Simulation summary

RbPSe3 (Immm, #71) by HSEsol => computed bandgap energy 1.48 eV
SRO (I4/mcm, #140), +1% biaxial strain in the (110) plane, other dimensions held by TASK => computed bandgap energy 0.00 eV [observed: unstrained SrRuO3 (phase not stated): band gap = 0 eV (metallic, no gap)]